Computed values

AgSbPCl (No. 38) was studied in PBE+D3(BJ), where its maximum first-shell bond length around antimony equals 3.120 Å.
InGa2Sb3 (No. 44) ((001) in-plane biaxial strain of +2%) was studied in GGA-PBEsol, where its maximum first-shell bond length around antimony equals 2.838 Å and its strain perpendicular to the (001) plane equals -2.028 %.
In8AsPSb6 (No. 44) ([100] axis strained uniaxially by +1.5%) was studied in r²SCAN, where its maximum first-shell bond length around antimony equals 2.856 Å and its strain averaged over the two transverse directions equals -0.435 %.
BiSb3Te6 (No. 8) ((001) in-plane biaxial strain of -1%) was studied in PBE+D3(BJ), where its maximum first-shell bond length around antimony equals 3.274 Å and its strain perpendicular to the (001) plane equals 1.391 %.